Crystal  Case  Theory  Remark  ΔE_ads, reactive, from the gas phase (exothermic < 0) [eV]
CoCp(CO)2 adsorbed on Si(100)-(2×1), with one F on each dimer atom  coverage 0.85 per nm², reacted: 1 of its O on 1 Si, 1 of its C on 1 Si, inserted into a surface bond, and in the surface 1 Si-Si bond opened  r2SCAN+rVV10  not checked against measurements; other products may be lower  -0.73
PF5 adsorbed on the α-cristobalite SiO2 (101) surface (4.9 single silanols nm⁻²)  coverage 0.61 per nm², reacted: split into POHF4 (with OH from the surface, unbound) and F (on Si), 1 P-F bond opened  HSE06-D3//r2SCAN+rVV10  the same calculation in r2SCAN+rVV10 missed its lab check; other products may be lower  -1.11
HCl adsorbate on a hydroxylated monoclinic HfO2(-111) surface with terminal and bridging OH coverages of 2.3 and 2.3 per nm², respectively  coverage 0.76 per nm², reacted: split into Cl (on Hf) and H (on O), 1 Cl-H bond opened  ωB97M-V//r2SCAN+rVV10  not checked against measurements; other products may be lower  -1.65
Sn(NMe2)4 adsorbed on bare Mo(110)  coverage 0.89 per nm², reacted: split into SnC4H12N2 (on Mo) and 2 × C2H6N (on Mo), 2 Sn-N bonds opened  rev-vdW-DF2  the same calculation in r2SCAN+rVV10 missed its lab check; other products may be lower  -6.04
HNMe2 adsorbed on bare TiN(111), ending in Ti  coverage 1.08 per nm², reacted: split into C2H4N (on Ti) and 3 × H (on Ti), 2 C-H and 1 N-H bonds opened  r2SCAN+rVV10  this method missed its lab check; the slab's magnetism is unchecked; the slab's magnetism is probably much exaggerated; other products may be lower  -5.30
SiH3Cl adsorbed on Ru(0001), with a quarter layer of O in hcp hollows (2×2)  coverage 0.99 per nm², reacted: split into SiHCl (on O and Ru) and 2 × H (on Ru), 2 Si-H bonds opened  r2SCAN+rVV10  not checked against measurements; other products may be lower  -2.78
CoCp2 adsorbed on bare AlN(10-10)  coverage 1.08 per nm², reacted: split into CoC10H8 (on Al and N) and 2 × H (on N), 3 Co-C and 2 C-H bonds opened  ωB97M-V//r2SCAN+rVV10  not checked against measurements; other products may be lower  -3.53
WF6 adsorbed on bare β-Si3N4(0001)  coverage 0.67 per nm², reacted: split into WF4 (on N and Si) and 2 × F (on Si), 2 W-F bonds opened  rev-vdW-DF2//r2SCAN+rVV10  not checked against measurements; the surface is metastable, as it has a lower form  -5.87
F2 adsorption complex on OH-covered amorphous Al2O3, with 7.2 OH groups/nm²  coverage 0.90 per nm², reacted: split into 2 × F (on Al), 1 F-F bond opened  RPBE-D3//r2SCAN+rVV10  not checked against measurements; one small patch, and a learned potential made the glass; the surface is metastable, as it has a lower form; other products may be lower  -3.78
CH2 on an unpassivated Ge(100) wafer surface, p(2×2) with buckled dimers  coverage 0.78 per nm², reacted: its C on 2 Ge, inserted into a surface bond, and in the surface 1 Ge-Ge bond opened  rev-vdW-DF2//r2SCAN+rVV10  the same calculation in r2SCAN+rVV10 missed its lab check; other products may be lower  -4.16
MoCl5 on hydroxylated wz-ZnO(10-10) (3.0 terminal OH, 3.0 bridging OH, 3.0 H2O per nm²)  coverage 0.75 per nm², reacted: split into MoOCl4 (with O from the surface, unbound) and Cl (on Zn), 1 Mo-Cl bond opened  r2SCAN+rVV10  not checked against measurements; other products may be lower  -3.31
distorted cubic TaN(100), bare, with adsorbed CH3F  coverage 0.65 per nm², reacted: split into CH3 (on Ta) and F (on Ta), 1 C-F bond opened  rev-vdW-DF2  the same calculation in r2SCAN+rVV10 missed its lab check; the thin slab distorts; the surface is metastable, as it has a lower form; other products may be lower  -3.33
H2S adsorbed at the bare (10-10) facet of GaN  coverage 1.01 per nm², reacted: split into SH (on Ga) and H (on N), 1 S-H bond opened  RPBE-D3//r2SCAN+rVV10  not checked against measurements  -2.57
W(110) with adsorbed NH2 and no other surface species or termination layer  coverage 0.88 per nm², reacted: split into NH (on W) and H (on W), 1 N-H bond opened  r2SCAN+rVV10  this method missed its lab check; other products may be lower  -4.99
adsorbed MoO2Cl2 on the Si0.5Ge0.5(100)-2×1 surface with singly Cl-terminated dimers (one Cl per dimer atom)  coverage 0.82 per nm², reacted: MoO2Cl3 (with Cl from the surface, on Si)  ωB97M-V//r2SCAN+rVV10  not checked against measurements; one random arrangement of the alloy; other products may be lower  -0.49
Ta(NtBu)(NEt2)3 adsorbed on hydroxylated anatase TiO2(001), with 4.7 terminal OH per nm²  coverage 0.39 per nm², reacted: TaC16H40N4 (with H from the surface, unbound)  rev-vdW-DF2//r2SCAN+rVV10  not checked against measurements; the real surface's reconstruction is left out; other products may be lower  -1.84
Ta(NtBu)(NEt2)3 adsorbed on bare monoclinic ZrO2(-111)  coverage 0.56 per nm², reacted: split into TaC12H29N3 (on O and Zr) and C4H10N (on Zr), 1 Ta-N bond opened  r2SCAN+rVV10  not checked against measurements; other products may be lower  -2.96
AlMe3 adsorbed on hydroxylated β-Ga2O3(010), with 5.8 terminal OH and 5.8 bridging OH per nm²  coverage 0.73 per nm², reacted: split into AlC2H6 (on O) and CH3 (on Ga), 1 Al-C bond opened  ωB97M-V//r2SCAN+rVV10  not checked against measurements; counts from the monomer, though the vapour can be largely dimers; other products may be lower  -2.57
MoO2Cl2 adsorbed on the bare a-InGaZnO4 surface (a = amorphous)  coverage 0.86 per nm², reacted: split into MoO2Cl (on Ga and O) and Cl (on Zn), 1 Mo-Cl bond opened  rev-vdW-DF2//r2SCAN+rVV10  not checked against measurements; one small patch, and a learned potential made the glass; other products may be lower  -2.80
F2/H:4H-SiC(0001), with each top-layer Si bonded to a single H  coverage 1.02 per nm², reacted: split into F (on Si) and HF (with H from the surface, unbound), 1 F-F bond opened  HSE06-D3//r2SCAN+rVV10  not checked against measurements; other products may be lower  -7.25
N2O adsorbed on bare Co(0001)  coverage 1.19 per nm², reacted: split into N2 (on Co) and O (on Co), 1 N-O bond opened  rev-vdW-DF2  the same calculation in r2SCAN+rVV10 missed its lab check; other products may be lower  -3.58